Calculated properties

amorphous Ga-Zn oxide (Ga:Zn = 2:1), Zn atom (bonded to 3 O at 1.86 to 1.90 Å), defect-free, quenched sample 8 by r²SCAN with semicore states (remark: such values missed their lab check; a learned potential made the glass) → quadrupole coupling C_Q of ⁶⁷Zn 59.5 MHz
reaction HCl* → Cl* + H* on Ru/Si-terminated CsCl-type RuSi(110) precovered with 8.2 Cl per nm², 0.97 nm² surface supercell by RPBE//rev-vdW-DF2 (remark: the surface itself rearranges; the layer has a lower arrangement that the search missed; the layer rearranges into a higher form than its reference, and a lower one may exist; the search may have missed a lower arrangement of the layer) → activation barrier from the adsorbed reactant 1.17 eV
amorphous In-Zn oxide (In:Zn = 5:1), In atom (bonded to 6 O at 2.08 to 2.47 Å), defect-free, quenched sample 3 by r²SCAN with semicore states (remark: such values missed their lab check, which had only other elements; a learned potential made the glass) → quadrupole coupling C_Q of ¹¹⁵In -201 MHz
amorphous Ga-Zn oxide (Ga:Zn = 5:1), Ga atom (bonded to 4 O; 2.50 Å from the defect) at an O vacancy (charge +2; the missing O was bonded to 2 Ga and 1 Zn; nearest metals Ga at 1.8 Å, Zn at 2.4 Å, Ga at 2.5 Å, Ga at 3.2 Å and Ga at 3.5 Å) by HSE06 on r²SCAN geometries (remark: such values missed their lab check; a learned potential made the glass) → quadrupole coupling C_Q of ⁷¹Ga -23.1 MHz
alpha-quartz SiO2 [P3221], Al on Si's site next to interstitial H, net spin 1 μB at charge -1 and 0 μB at charge -2 by r²SCAN + one-dimensional multiphonon theory with HSE06 coupling (remark: one charge is never the lowest (negative U); the pair isn't bound at some charges; one vibration describes it poorly; the repulsion is overstated; depends on where the coupling is taken; such values missed their lab check badly, and real capture can be far faster) → direct multiphonon capture cross-section at 300 K (electron capture at charge -1) 6.4e-22 cm²
Rh(111) surface, no adsorbates or surface termination groups, reaction MoCl4* → MoCl3* + Cl* (further dissociation; following MoCl5 → MoCl4* + Cl*; the grafted Mo is bonded to three Rh of the surface), surface cell area 0.99 nm² by transition-state theory on rev-vdW-DF2//r²SCAN+rVV10 (remark: not checked against measurements; its electronic state is in doubt; r2SCAN+rVV10's magnetism here may be an artefact) → log10 of the rate constant of crossing the barrier in s⁻¹ (100 °C) 8.9, log10 of the rate constant of crossing the barrier in s⁻¹ (200 °C) 9.7, log10 of the rate constant of crossing the barrier in s⁻¹ (300 °C) 10.2, log10 of the rate constant of crossing the barrier in s⁻¹ (400 °C) 10.6
C2SiTi3 [#194], vacancy-mediated La diffusion, substituting for Si, as a complex with a vacant Si site by DFT (r2SCAN) (remark: not checked against measurements; activation energies built on it missed their lab check) → migration barrier (within the (001) plane) 0.55 eV, top of the highest hop in which the guest moves (above the lowest guest-vacancy pair) 0.33 eV
CaO [#225], under [111] uniaxial tensile stress by DFT (r2SCAN) (remark: past the first instability in r2SCAN) → true tensile stress (at 50% tensile strain) 54.4 GPa
Al2Cu [#140], randomly distributed substitutional Ga on Al sites, defect-to-lattice-site ratio 6.2:100, corresponding to 9% of the aluminum positions by r²SCAN on PBEsol geometries → rough share of the projected density of states at the Fermi level (on Cu) 51 %, rough share of the projected density of states at the Fermi level (on Al) 38 %, rough share of the projected density of states at the Fermi level (on Ga) 10 %
interstitial H near the interface of SiO2 on the polar faces of GaN, 1.2 Å into the GaN from interface 1, the Ga face, (0001), of GaN against SiO2, bonded to 1 N at charge +1, bonded to 1 Ga at charge -1, Fermi level at the VBM of GaN, against H2 molecules by hybrid DFT (HSE06) (remark: one site in one model; not checked against measurements) → formation energy (charge +1) -1.20 eV
SiO2/Si0.75Ge0.25(001) interface with the Si0.75Ge0.25 strained to Si, Si dangling bond (backed by two Si and one Ge, a model of the Pb1 centre) with added Cl near the interface, 1.0 Å deep in Si0.75Ge0.25, measured from interface 1 by DFT (r2SCAN) (remark: one site in one model; shallow levels aren't counted; a lower structure may be missing; its depth differs with its charge) → stable charge across the gap of Si0.75Ge0.25 0.00 e
V_O in amorphous In-Ta-O (In:Ta = 5:1 at. ratio), site-averaged by DFT (r2SCAN) (remark: a learned potential made the glass; not checked against measurements; the RPA puts such levels lower in energy; single trapped electrons weren't searched, and may be lower in hybrids; some of its traps are shallow in r2SCAN, and may ionise in a larger cell; at some sites another trap is over 1 eV lower) → transition level below conduction band (+2/0) -0.53 eV, transition level below conduction band (+2/0, after any downhill hop at each charge) -0.56 eV